DFT results

Cs₂AgNiF₆ in I4/mmm was studied in r2SCAN+U, where its energy of formation equals -2.3 eV per atom. PtSi₂As₂ in P2₁ was studied in r2SCAN+rVV10, where its energy of formation equals -0.4 eV per atom. GdGaWO₆ in P2₁ was studied in DFT-r2SCAN, where its energy of formation equals -2.7 eV per atom. Within DFT-r2SCAN, Tl₂CO₃ in Cmc2₁ is found to have an energy of formation of -1.2 eV per atom. Experiment gives Tl2CO3 (monoclinic, C2/m) a formation enthalpy of -699 kJ/mol (298 K). B4C in R-3m was studied in r2SCAN+rVV10, where its energy of formation equals 1.1 eV per atom. Measurements on B4C (rhombohedral, R-3m) find a formation enthalpy of -72 kJ/mol (298 K). TiTeI in C2/m was studied in DFT-HSE06, where its energy of formation equals -0.9 eV per atom. Within DFT-r2SCAN, BeHf₄N₅ in R3m is found to have an energy of formation of -1.6 eV per atom. Within r2SCAN+rVV10, Eu₂BS₃Br in P2₁/m is found to have an energy of formation of -1.8 eV per atom. Within r2SCAN+rVV10, BaHgSe₂ in Pnma is found to have an energy of formation of -1.3 eV per atom. LaCrS₃ in Pnma was studied in DFT-PBE, where its energy of formation equals -1.5 eV per atom. Within DFT-PBE, Sc₂Pt₃Sn₃ in P6₃/mcm is found to have an energy of formation of -0.8 eV per atom. RbAg in Pm3̄m was studied in r2SCAN+rVV10, where its energy of formation equals 0.2 eV per atom.